| compound | system | theory | remark | intensity-weighted band centre (harmonic) [cm-1] | ν_anh (Morse estimate) [cm-1] | harmonic band position after H → D exchange [cm-1] |
|---|---|---|---|---|---|---|
| hydroxylated (-111) surface of monoclinic HfO₂ with 2.3 terminal OH/nm² and 2.3 bridging OH/nm² | band of the antisymmetric C-H stretch of CH3 bonded to Al (2 modes per cell) at the reacting site after the step O-H* + AlMe3 → O-AlMe2* + CH4, simulation cell of 1.3 nm² | r2SCAN+rVV10 | such values missed their lab check in r2SCAN+rVV10; the product may have lower forms | 3070 | 2942 | 2268 |